Computed values

## lead(II) chromate (space group P21/c, monoclinic)
r2SCAN+rVV10 results
magnetic moment: 0.00 μB per atom

## Ti2VTeSe4 (space group P1)
r2SCAN+rVV10 results
magnetic moment: 0.00 μB per atom